Simulation summary

## initially bare cubic TaN(100), then modified (added Cl: 1.3 per nm²), recoil ejection of Cl from the surface, PKA: outermost Cl with 1 Cl–Ta bond to the surface, E$_{PKA}$ = 4.672 eV, direction: outward normal, cell: 0.77 nm², temperature: 0 K, one trajectory
r2SCAN molecular dynamics results
remark: the fragment may still share charge with the slab where its flight was stopped
gain in potential energy (at 10.37 fs): 0.70 eV
gain in potential energy (at 22.63 fs): 1.65 eV
gain in potential energy (at 36.84 fs): 2.41 eV
gain in potential energy (at 50.3 fs): 2.84 eV
gain in potential energy (at 67.14 fs): 3.09 eV

## bare monoclinic HfO2(-111), recoil ejection of O from the surface, kick along the outward normal to the O atom, which has 4 O-Hf bonds to the surface and lies 1.94 Å below the highest atom, 1.31 nm² cell at 0 K, one trajectory after a recoil of 13.7 eV
r2SCAN molecular dynamics results
gain in potential energy (at 41.61 fs): 9.90 eV
gain in potential energy (at 51.84 fs): 10.28 eV
gain in potential energy (at 63.24 fs): 10.86 eV
gain in potential energy (at 75.54 fs): 10.81 eV